Simulation summary

Crystal & Symmetry & System & Method & Remark & Result & measured \\
\hline
rhombohedral GeSe & - & freestanding sheet, 1 layer & rSCAN & doubtful: it includes the strain energy of another functional's geometry & formation energy from the elements -0.14 eV per atom & - \\
chalcopyrite InCuTe2(110) surface & - & 8.7 Å film & DFT-PBEsol & - & mean nearest-neighbor separation 2.575 Å; height difference between the highest and lowest nuclei in the film 7.034 Å; minimum distance between any two atoms 2.477 Å & - \\
Al3Ni2Co & P-3m1 & - & DFT (LDA) & - & V/N 11.2 Å^3/atom & - \\
BiSbTe3 & P21/m & freestanding sheet, 1 layer & PBE+D3(BJ) & - & formation energy from the elements -0.08 eV per atom & - \\
nickeline (NiAs) & P63/mmc & (11-20) surface, 3.6 Å film & DFT-PBEsol & doubtful: it includes the strain energy of another functional's geometry & surface energy 0.79 J/m2 & - \\
GaAl3Sb4 & P-43m & - & DFT-PBE & doubtful & ε_∞ (isotropic average) 14.77 & - \\
NaHFCl(11-20) surface & R3m & 6.1 Å film & DFT-PBE & - & height difference between the highest and lowest nuclei in the film 4.408 Å; minimum distance between any two atoms 1.016 Å & - \\
open-framework Si (Si24) & Cmcm & (001) surface, 6.4 Å film, hydrogen-capped & PBE0@PBE & - & CBM depth below vacuum 3.21 eV & - \\
WSSe & R3m & freestanding sheet, 2 layers & DFT (LDA) & - & electron effective mass m* 0.61 m0 & - \\
MnSb4(110) surface & C2/m & 7.9 Å film & DFT-PBE & - & mean nearest-neighbor separation 2.698 Å; height difference between the highest and lowest nuclei in the film 7.279 Å; minimum distance between any two atoms 2.682 Å & - \\
theta-Al2O3 & C2/m & - & PBE+D3 & - & formation energy from the elements -3.04 eV per atom & Al2O3 (corundum, R-3c): formation enthalpy -1675.7 kJ/mol (single crystal, 298.15 K, combustion calorimetry) \\
Sn2Sc2O7 & Fd-3m & neutral Sc vacancy (V_Sc), 44-atom cell, from the pure elements & DFT (LDA) & doubtful: it includes the strain energy of another functional's geometry & E_form 14.05 eV & - \\
SnGeO4 & Cmmm & neutral Ge vacancy (V_Ge), 24-atom cell & DFT-PBEsol & - & mean outward NN displacement Δr around the defect 0.136 Å; largest atomic shift in the host crystal 0.231 Å & - \\
Al2CuAg(100) surface & Imm2 & 5.8 Å film & DFT-PBE & - & surface energy 0.87 J/m2 & - \\
MnMo(010) surface & Cmmm & 8.5 Å film & WC & doubtful & theoretical E_gap 0.00 eV & - \\
In4ZnCdO8 & F-43m & N incorporated on the O sublattice (N_O) (next to 3 In and 1 Zn), 12.5% N & DFT-PBEsol & - & total spin magnetic moment of the cell 1 μB; maximum local spin moment 0.433 μB & - \\